Q: What does HSE06 (partly with r²SCAN force constants) + T-matrix and Boltzmann transport give for As at the Al position (AsAl) in wurtzite aluminum nitride (space group P6_3mc) (charge -2, As relaxed off the site, no free-carrier scattering, 1e20 defects/cm³, averaged over directions) (remark: the same calculation in r2SCAN missed its lab check on dopants that give free carriers; the defect's scattering is probably a little low; from a small supercell, whose images affect the defect strongly)?
A: The decrease in the lattice contribution to the thermal conductivity at 300 K is 73 % and the extra thermal resistivity at T = 300 K is 7.9 m K/kW.

Task: estimate the r²SCAN on HSE06 geometries result for Cr at the Hf position (CrHf) in monoclinic hafnium oxide (space group P2_1/c) (charge -1, spin 3/2, about C1 symmetry, nucleus: Cr with 6 O at 1.92 to 2.23 Å, part of the defect and with the most spin) (remark: not checked against measurements).
Answer: CQ(⁵³Cr) 5.15 MHz

Q: What does r²SCAN+rVV10 on rev-vdW-DF2 geometries give for single K atom on freestanding 1H-TaS2 monolayer with one S vacancy in the top S layer (remark: this method missed its lab check; noisy, as this method makes the sheet falsely magnetic)?
A: The ETS − E_free atom for penetration through the sheet is 3.58 eV and the energy of the penetration transition state referenced to the adatom on the pristine sheet is 7.09 eV.

Q: What does PBEsol ΔSCF on HSE06 geometries give for a Si atom (bonded to 3 O at 1.60 to 1.63 Å and 1 C at 1.86 Å; 1.2 Å into the amorphous SiO2 from the interface at the C face (000-1) of 4H-SiC) in a stack of SiO2 on the polar faces of 4H-SiC (model 2) (remark: atoms' shifts narrowly missed their lab check; one small model of the interface; the frozen core made Si's shifts 12% too large in test molecules; includes this model's interface dipole)?
A: The core-level shift (CLS) of Si 2p from its mean binding energy at interior sites of the 4H-SiC is 1.74 eV, the initial-state contribution to the Si 2p core-level shift relative to the mean line inside the 4H-SiC is 0.82 eV and the ΔBE(Si 2p) from final-state screening (vs. 4H-SiC interior average) is 0.92 eV.